Calculated properties

Crystal, Symmetry, Functional, Remark, Enthalpy of mixing ΔH_mix from the F-43m end members Ta4GaTe4S4 and Ta4GaSe4S4 [meV per atom]
rhombohedral Ta4GaTe3SeS4, "R3m, rhombohedral", hybrid DFT (HSE06), doubtful: the cell and its end members may not have kept one structure, 5.325